Calculated properties

When Al2CuMo (No. 123) is calculated with DFT-LDA (remark: doubtful: it includes the strain energy of another functional's geometry), the formation energy from the elements is -0.23 eV atom⁻¹.

When Sn5Zn3O8 (No. 99) is calculated with r²SCAN+rVV10, the formation energy from the elements is -1.32 eV atom⁻¹.

When an isolated sheet of BiPd5Se2 (No. 139) (1 layer) is calculated with r²SCAN+D3(BJ), the formation energy from the elements is -0.19 eV atom⁻¹.

We ran r²SCAN+rVV10 on Cd2PbSnBr4I4 (No. 2) and found that its formation energy from the elements is -1.04 eV atom⁻¹.

When Pb3In3Cu4Ti6 (No. 38) is calculated with PET-OMat-S (machine-learned potential), the formation energy from the elements is -0.02 eV atom⁻¹.

When CuCo7 (No. 44) is calculated with DFT (r2SCAN), the formation energy from the elements is 0.04 eV atom⁻¹.

When Sc4Y4As4BiSb3 (No. 160) is calculated with PET-OMat-S (machine-learned potential), the formation energy from the elements is -1.19 eV atom⁻¹.

We ran DFT (PBEsol) on Mg5S3Se2 (No. 71) and found that its formation energy from the elements is -1.39 eV atom⁻¹.

When vacancy-ordered double perovskite Rb2ZrCl6 (Fm-3m) is calculated with hybrid DFT (HSE06), the formation energy from the elements is -2.13 eV atom⁻¹.

We ran hybrid DFT (HSE06) on NiRuLaAs2 (No. 129) (remark: doubtful: it includes the strain energy of another functional's geometry) and found that its formation energy from the elements is -1.00 eV atom⁻¹.

We ran DFT (PBEsol) on PdCo2Sc3 (No. 123) and found that its formation energy from the elements is -0.54 eV atom⁻¹.

We ran MACE-MPA-0 (machine-learned potential) on NdAlGe2 (P-3m1) and found that its formation energy from the elements is -0.50 eV atom⁻¹.